Ta-Ni-Zn compound Ta2Ni9Zn (P4/mmm)
functional: r²SCAN
average Ta Bader charge: 1.36 e
average Ni Bader charge: -0.34 e
average Zn Bader charge: 0.31 e

silver tin telluride Ag3SnTe4 (I-42m)
functional: r2SCAN+rVV10
average Ag Bader charge: 0.13 e
average Sn Bader charge: 0.79 e
average Te Bader charge: -0.29 e

bismuth selenobromide (BiSeBr) (Pnma)
functional: r2SCAN+rVV10
average Bi Bader charge: 1.23 e
average Se Bader charge: -0.64 e
average Br Bader charge: -0.60 e

Y-Mg-Pt-Au compound Y3Mg3Pt2Au (P-62m)
functional: r²SCAN
average Y Bader charge: 1.66 e
average Mg Bader charge: 1.42 e
average Pt Bader charge: -2.97 e
average Au Bader charge: -3.31 e

Cr3Mn (P4/mmm)
functional: r²SCAN
average Cr Bader charge: 0.04 e
average Mn Bader charge: -0.12 e

Cu8In3Sn (R3m)
functional: r²SCAN
average Cu Bader charge: -0.18 e
average In Bader charge: 0.42 e
average Sn Bader charge: 0.22 e

Tb-Fe-Al compound TbFe4Al8 (I4/mmm)
functional: r²SCAN
average Tb Bader charge: 1.40 e
average Fe Bader charge: -1.90 e
average Al Bader charge: 0.77 e

Mg3N2 (R-3c)
functional: r²SCAN
average Mg Bader charge: 1.67 e
average N Bader charge: -2.50 e

BaGa2O3S (Imm2)
functional: r²SCAN
average Ba Bader charge: 1.62 e
average Ga Bader charge: 1.78 e
average O Bader charge: -1.35 e
average S Bader charge: -1.13 e

RhPd2Cu5 (I4/mmm)
functional: r²SCAN
average Rh Bader charge: -0.31 e
average Pd Bader charge: -0.28 e
average Cu Bader charge: 0.17 e

La-Pd compound La3Pd5 (P-62m)
functional: r²SCAN
average La Bader charge: 1.50 e
average Pd Bader charge: -0.90 e

Ba-Ni-Ir compound BaNiIr2 (R-3m)
functional: r²SCAN
average Ba Bader charge: 1.31 e
average Ni Bader charge: 0.00 e
average Ir Bader charge: -0.66 e

gallium hafnium sulfide GaHfS (P4/nmm)
functional: r²SCAN
average Ga Bader charge: -0.54 e
average Hf Bader charge: 1.81 e
average S Bader charge: -1.27 e

Bi4Te3 (R-3m)
functional: r2SCAN+rVV10
average Bi Bader charge: 0.39 e
average Te Bader charge: -0.53 e

KTlTeCl6 (P-31c)
functional: r2SCAN+rVV10
average K Bader charge: 0.87 e
average Tl Bader charge: 0.79 e
average Te Bader charge: 1.85 e
average Cl Bader charge: -0.59 e

C16H19NO4 (P2_1)
functional: r2SCAN+rVV10
average C Bader charge: 0.22 e
average H Bader charge: 0.07 e
average O Bader charge: -1.08 e
average N Bader charge: -0.64 e

β-triniobium octabromide
functional: r2SCAN+rVV10
average Nb Bader charge: 1.43 e
average Br Bader charge: -0.54 e

RbAl(NH2)4 (P4/n)
functional: r2SCAN+rVV10
average Rb Bader charge: 0.85 e
average Al Bader charge: 2.51 e
average N Bader charge: -1.58 e
average H Bader charge: 0.37 e

platinum vanadium telluride PtV5Te12 (Cm)
functional: r2SCAN+rVV10
average Pt Bader charge: -0.48 e
average V Bader charge: 1.13 e
average Te Bader charge: -0.43 e

ordered ScSe0.5S0.5 (P6_3/mmc)
functional: r²SCAN
average Sc Bader charge: 1.59 e
average Se Bader charge: -1.44 e
average S Bader charge: -1.75 e

manganese palladium copper telluride MnPd4Cu2Te (R-3m)
functional: r²SCAN
average Mn Bader charge: 0.94 e
average Pd Bader charge: -0.37 e
average Cu Bader charge: 0.19 e
average Te Bader charge: 0.19 e

cubic strontium germanate
functional: r²SCAN
average Sr Bader charge: 1.62 e
average Ge Bader charge: 2.58 e
average O Bader charge: -1.40 e

lead tin chloride Pb3SnCl8 (C2)
functional: r2SCAN+rVV10
average Pb Bader charge: 1.36 e
average Sn Bader charge: 1.31 e
average Cl Bader charge: -0.67 e

Pd-Pt-Cu compound Pd5Pt2Cu (I4/mmm)
functional: r²SCAN
average Pd Bader charge: 0.00 e
average Pt Bader charge: -0.14 e
average Cu Bader charge: 0.31 e

calcium nickel plutonium sulfide CaNiPuS3 (Cmcm)
functional: r²SCAN
average Ca Bader charge: 1.53 e
average Ni Bader charge: 0.30 e
average Pu Bader charge: 1.77 e
average S Bader charge: -1.20 e

ordered Ba0.375Sr0.375Ca0.25 (Immm)
functional: r²SCAN
average Ba Bader charge: 0.50 e
average Sr Bader charge: 0.06 e
average Ca Bader charge: -0.84 e

calcium nickel silicide Ca4Ni4Si3 (Cmcm)
functional: r²SCAN
average Ca Bader charge: 1.33 e
average Ni Bader charge: -0.73 e
average Si Bader charge: -0.80 e

Ti-Ir-Zn-Sn compound TiIr4Zn2Sn (P4/mmm)
functional: r²SCAN
average Ti Bader charge: 1.64 e
average Ir Bader charge: -0.96 e
average Zn Bader charge: 0.59 e
average Sn Bader charge: 1.01 e

zirconium palladium telluride Zr2Pd9Te (P4/mmm)
functional: r²SCAN
average Zr Bader charge: 1.82 e
average Pd Bader charge: -0.42 e
average Te Bader charge: 0.12 e

PaHoN2Se (I4mm)
functional: r²SCAN
average Ho Bader charge: 1.96 e
average Pa Bader charge: 2.50 e
average N Bader charge: -1.59 e
average Se Bader charge: -1.28 e

sodium uranium hafnium sulfide Na4UHf3S8 (R-3m)
functional: r²SCAN
average Na Bader charge: 0.86 e
average U Bader charge: 1.85 e
average Hf Bader charge: 2.00 e
average S Bader charge: -1.41 e

La-Pd-In compound LaPdIn (Pnma)
functional: r²SCAN
average La Bader charge: 1.41 e
average Pd Bader charge: -1.23 e
average In Bader charge: -0.17 e